Computed values

RPBE gives Zr/Ni(111) (single adatom) a distance to the closest Ni atom at the energetically most favorable site of 2.34 Å, a height above the topmost atom of the clean surface at the most stable adsorption site of 1.77 Å, a Bader charge in the ground-state adsorption site of 1.15 e, an absolute Hirshfeld spin moment of the adatom at its most stable site of 0.25 μ_B and a hcp versus fcc hollow energy difference, hcp minus fcc of -0.095 eV.
DFT-PBEsol predicts that an isolated Ru adatom on 2 ML of pseudomorphic Ni on Cu(111) (remark: the added element's arrangement is assumed) has a distance to the closest Ni atom at the energetically most favorable site of 2.28 Å, a height above the topmost atom of the clean surface at the most stable adsorption site of 1.63 Å, a Bader charge in the ground-state adsorption site of 0.04 e, an absolute Hirshfeld spin moment of the adatom at its most stable site of 2.15 μ_B and a hcp versus fcc hollow energy difference, hcp minus fcc of -0.094 eV.
RPBE gives an isolated Cu adatom on 2 ML of pseudomorphic Ni on Co(0001) (remark: the added element's arrangement is assumed) a shortest interatomic distance to Ni at the top of the lowest hopping barrier of 2.35 Å, a hTS of the easiest hop (zero at the clean surface's outermost atom) of 1.89 Å, a Bader charge at the saddle point of the lowest-barrier hop of 0.08 e and an unsigned Hirshfeld spin moment of the adatom in the transition state for the easiest hop of 0.05 μ_B.
DFT-PBEsol predicts that a single Mo adatom on Ta(110) with Ni in a quarter of its top layer (remark: the added element's arrangement is assumed) has a distance to the closest Ni atom at the energetically most favorable site of 2.37 Å, a height above the topmost atom of the clean surface at the most stable adsorption site of 1.24 Å, a Bader charge in the ground-state adsorption site of -0.35 e and an absolute Hirshfeld spin moment of the adatom at its most stable site of 0.00 μ_B.
DFT-PBEsol gives a single Ni adatom on 1 ML pseudomorphic Ni/Ru(0001) (remark: the added element's arrangement is assumed) a shortest interatomic distance to Ni at the top of the lowest hopping barrier of 2.21 Å, a hTS of the easiest hop (zero at the clean surface's outermost atom) of 1.57 Å, a Bader charge at the saddle point of the lowest-barrier hop of 0.00 e and an unsigned Hirshfeld spin moment of the adatom in the transition state for the easiest hop of 0.80 μ_B.
r²SCAN+rVV10 gives a single Cu adatom on bare NiAl(110) a shortest interatomic distance to Ni at the top of the lowest hopping barrier of 2.24 Å, a hTS of the easiest hop (zero at the clean surface's outermost atom) of 1.72 Å, a Bader charge at the saddle point of the lowest-barrier hop of -0.34 e and an unsigned Hirshfeld spin moment of the adatom in the transition state for the easiest hop of 0.00 μ_B.